compound & space group & system & functional & remark & result \\
\hline
clean monoclinic HfO2(-111) surface & - & N atom (bonded to 2 N, and to Hf of the surface) of intact adsorbed benzotriazole, adsorbate coverage of 0.76 per nm² & HSE06 ΔSCF on r2SCAN+rVV10 geometries & its lab check passed, but had no case like this; at best metastable, as a reacted form is lower; less sure, as electrons probably drifted into a level that the hole pulls down & core-level N 1s binding energy (from the vacuum level of the adsorbate-free surface, calibrated to one measured line) 407.23 eV \\
a single Ti adatom at a close-packed step of W(110) & - & - & PBEsol & the same calculation in r2SCAN+rVV10 missed its lab check on metal adatoms & adsorption energy at the step's foot, from the free atom (negative if bound) -6.716 eV \\
hexagonal Ti5Si3 & P63/mcm, no. 193 & iron substitutional on titanium (Fe_Ti), most favorable crystallographically distinct site & r2SCAN & not checked against measurements & solution energy (against bulk Fe and bulk Ti) 0.97 eV \\
interstitial hydrogen near the interface between amorphous HfO2 and the underlying amorphous In2O3 & - & host a-In2O3, depth from interface 1: 3.2 Å, bonded neighbors: 1 O at q = +1, 1 In at q = -1 & HSE06 & one site in one model & net spin moment (charge state 0) 1 μB; length of the H atom's shortest bond, to In (charge state 0) 1.874 Å; intrinsic atomic orbital (IAO) charge of the H atom (charge state 0) -0.21 e; largest Hirshfeld spin of one atom, on O (charge state 0) 0.59 μB \\
the aqueous cleavage of the Si-O bond of Si(OH)3-OSiH3 (a cluster model of SiO2) by H3PO4 & - & no further explicit waters, etchant at 1 mol/L, associative path & B3LYP-D4/C-PCM & this method missed its lab check & Gibbs energy rise at 25 °C (between the two points that set ωB97M-V's barrier) 84.2 kJ/mol \\
gas-phase protolysis B(CH3)3 + CH3C(O)OH → B(CH3)2(OC(CH3)(O)) + CH4 & - & - & ωB97X-D3(BJ) & - & reaction entropy at 298 K and 1 bar -25.2 J/(mol K); zero-point contribution to the reaction enthalpy -0.8 kJ/mol \\
4H-SiC & - & yttrium substitutional on silicon (Y_Si), at the k site of Si, total magnetic moment 1 μ_B for q = 0 and 0 μ_B for q = -1 & r2SCAN & such values missed their lab check & emission width at 0 K (electron capture at charge 0) 0.35 eV \\
amorphous In-Ga-Zn oxide (In:Ga:Zn = 1:1:4) & - & In atom (bonded to 5 O; to 6 O without the defect; 2.78 Å from the defect) at an O vacancy holding two H (charge 0; as two H on metals; the missing O was bonded to 2 In and 2 Zn; nearest metals In at 2.0 Å, Zn at 2.1 Å, Zn at 2.2 Å, In at 2.9 Å and Ga at 3.1 Å) & r2SCAN & such values missed their lab check, which had only other elements; a learned potential made the glass & quadrupole coupling C_Q of ¹¹⁵In 277 MHz; field-gradient asymmetry η 0.57 \\
cubic Ru & Fm-3m, no. 225 & relaxed (111)[11-2] shear, constant hydrostatic P = 8 GPa, stress and strain measured from the pressurized state & r2SCAN & - & volume change (at 1.4% shear strain) 0.0 %; volume change (at 3.5% shear strain) 0.1 %; volume change (at 7% shear strain) 0.2 % \\
gas-phase dissociative ionization e⁻ + GeH2(NMe2)2 → GeH2(NMe2) + NMe2⁺ (rearranged) + 2 e⁻ & - & - & ωB97M-V//ωB97X-D3(BJ) & not checked against measurements & thermochemical threshold energy at 0 K 8.72 eV \\
(01-12) surface of InF3 & - & ligand transfer F* + SiHCl(CH3)2 → H* + SiFCl(CH3)2, which hands H to a top In atom (originally bonded to 6 F), 1.17 nm² supercell & rev-vdW-DF2//r2SCAN+rVV10 & r2SCAN+rVV10 missed its lab check on barriers; other bonds change too & activation barrier (from an intermediate) 0.32 eV; transition-state energy (relative to the separated reactants) -0.22 eV; reverse barrier (from the adsorbed products) 0.84 eV; overall barrier (largest rise from any state to a later one, desorption included) 0.74 eV \\
orthorhombic Mo2C & Pbcn, no. 60 & vacancy-mediated antimony diffusion, Mo-site substitution plus Mo vacancy, a < c < b cell convention & r2SCAN & - & Bader charge of Sb (at the transition state) 0.46 e; magnetic moment of Sb (at the transition state) 0 μB; relaxation volume (at the transition state) 3.0 Å³; shortest Sb-C distance (at the transition state) 2.24 Å; shortest Sb-Mo distance (at the transition state) 2.59 Å \\
pseudomorphic Al0.25Ga0.75N layer on a GaN(0001) substrate & - & N atom (bonded to 4 Ga at 1.86 to 2.01 Å; 3.2 Å from the defect's centre; 3.5 Å into the GaN from the interface at the N face (000-1) of GaN) at an N vacancy (charge +3; 3.6 Å into the GaN from the interface at the N face (000-1) of GaN) in a stack & PBEsol ΔSCF on HSE06 geometries & atoms' shifts narrowly missed their lab check; one small model of the interface; the alloy is an ordered stand-in & core-level N 1s binding-energy shift (relative to the mean line inside the GaN without the defect) 1.11 eV; initial-state part of the N 1s shift (relative to the mean line inside the GaN without the defect) 1.26 eV; final-state (screening) part of the N 1s shift (relative to the mean line inside the GaN without the defect) -0.15 eV \\
cubic Mo3Si & Pm-3n, no. 223 & interstitial sulfur (S_i), H2S/H2 atmosphere at 1 bar per gas, in the absence of compound formation & RPBE on rescaled r2SCAN geometries & not checked against measurements & log10 of the solubility in S atoms per host atom (100 °C) -79.0; log10 of the solubility in S atoms per host atom (400 °C) -44.7; log10 of the solubility in S atoms per host atom (800 °C) -28.6 \\
cubic BN & - & titanium substitutional on boron (Ti_B), μ_tot(q = 0) = 1 μB, μ_tot(q = -1) = 2 μB & HISS & such values missed their lab check & emission width at 0 K (hole capture at charge -1) 0.61 eV \\
wurtzite GaN & P63mc & Nb on Ga's site, charge 0, spin 1, about C3v symmetry, nucleus: Ga with 4 N at 1.93 to 1.95 Å, 3.24 Å from the atom with the most spin, mean of 6 alike & HSE06 & the isotropic part lacks core polarization & principal ⁶⁹Ga hyperfine value (smallest in size) 47.7 MHz; principal ⁶⁹Ga hyperfine value (middle in size) 48.2 MHz; principal ⁶⁹Ga hyperfine value (largest in size) 53.2 MHz \\
GaH2(CH3) + BH3 → GaH3 + BH2CH3 (gas-phase ligand exchange) & - & - & collision-limit rate theory on ωB97M-V//ωB97X-D3(BJ) & not checked against measurements; no saddle was found, and the real rate may be far lower; the pair may be trapped as a complex & log10 of an upper bound on the rate constant in cm³ molecule⁻¹ s⁻¹ (100 °C, high-pressure limit) -9.2; log10 of an upper bound on the rate constant in cm³ molecule⁻¹ s⁻¹ (200 °C, high-pressure limit) -9.1; log10 of an upper bound on the rate constant in cm³ molecule⁻¹ s⁻¹ (300 °C, high-pressure limit) -9.1; log10 of an upper bound on the rate constant in cm³ molecule⁻¹ s⁻¹ (400 °C, high-pressure limit) -9.1 \\
protonolysis reaction Hf(NH2)I3(g) + NH3(g) → Hf(NH2)2I2(g) + HI(g) & - & - & transition-state theory with Eckart tunneling on r2SCAN-D4//ωB97X-D3(BJ) & the same calculation in ωB97M-V missed its lab check on rates & log10 of the rate constant in cm³ molecule⁻¹ s⁻¹ (100 °C, high-pressure limit) -22.7; log10 of the rate constant in cm³ molecule⁻¹ s⁻¹ (200 °C, high-pressure limit) -20.9; log10 of the rate constant in cm³ molecule⁻¹ s⁻¹ (300 °C, high-pressure limit) -19.7; log10 of the rate constant in cm³ molecule⁻¹ s⁻¹ (400 °C, high-pressure limit) -18.8 \\
corundum (Al2O3) & - & cobalt substitutional on aluminum (Co_Al), charge +1, spin 1/2, about C3 symmetry, nucleus: Al with 6 O at 1.83 to 2.01 Å, 2.64 Å from the atom with the most spin & HSE06 & - & quadrupole coupling eQVzz/h of ²⁷Al 4.58 MHz; field-gradient asymmetry η 0.00; net spin on the atom (in its Voronoi cell) 0.002 electrons; net s spin on the atom (in its PAW sphere) 0.001 electrons; net p spin on the atom (in its PAW sphere) 0.001 electrons \\
InAl7N8 & Cm & Ir on In's site, an ordered alloy & r2SCAN with HSE06 band edges & such peaks were too low in GaN & emission peak if radiative (hole capture at charge 0) 1.81 eV \\
beta-Si3N4 & P63/m & interstitial Rh, charge -2, spin 1/2, about C3h symmetry, nucleus: Si with 4 N at 1.77 to 1.85 Å and 1 Rh at 2.47 Å, 2.47 Å from the atom with the most spin, mean of 3 alike & PBEsol on HSE06 geometries & this charge is never the stable one & net spin on the atom (in its Voronoi cell) 0.046 electrons \\
MoBr4(ads) → MoBr3(ads) + Br(ads) on Mo(110) at a CO precoverage of 10.7 nm⁻² & - & supercell area of 1.12 nm² & r2SCAN+rVV10//rev-vdW-DF2 & the same calculation in rev-vdW-DF2 missed its lab check on clean surfaces' barriers; any barrier to entering the layer is left out & energy of the transition state relative to the gas-phase reactant -1.38 eV \\
P solute at the Σ13(320)[001] symmetric tilt grain boundary of fcc Cu & - & solute concentration per unit boundary area: 1.45 nm⁻² & RPBE & the same calculation in r2SCAN missed its lab check & segregation energy from its most stable site in bulk Cu (negative if bound) (most stable site) -0.73 eV \\
gaseous GaCl3(PH3) & - & name: trichloro(phosphine)gallium & binary-encounter-Bethe (BEB) theory on G0W0 levels//ωB97X-D3(BJ) & this method missed its lab check & peak total electron-impact ionization cross section 17.6 Å² \\